Calculated properties

compound & space group & functional & result \\
\hline
SrNiAgGe$_{2}$ & I-4m2, no. 119 & r2SCAN meta-GGA & small-sphere absorption in water over the 400–700 nm range 18 μm²/μm³; small-sphere absorption in water over the 700–1350 nm range 11 μm²/μm³ \\
NbVIrPt & Pmmm, no. 47 & r2SCAN meta-GGA & largest spin magnetic moment in an atom-centered sphere 1.29 Bohr magnetons \\
YZrMn$_{4}$Ge$_{4}$ & P4/mmm, no. 123 & r2SCAN meta-GGA & 11 component of the elastic stiffness tensor in Voigt notation 145 GPa; 12 component of the elastic stiffness tensor in Voigt notation 66.2 GPa; 13 component of the elastic stiffness tensor in Voigt notation 59.8 GPa; 33 component of the elastic stiffness tensor in Voigt notation 172 GPa; 44 component of the elastic stiffness tensor in Voigt notation 46.9 GPa; 66 component of the elastic stiffness tensor in Voigt notation 61.0 GPa \\
Y$_{2}$RhIn$_{3}$ & Pmm2, no. 25 & r2SCAN meta-GGA & dip position in the reflection spectrum 420 nm; reflectance at the dip minimum 46 % \\